First-principles data

* Zn3Si (space group No. 25): DFT (r2SCAN) calculated electronic band gap 0.00 eV
* SrAl2Se4 (space group No. 125): AM05 calculated electronic band gap 2.74 eV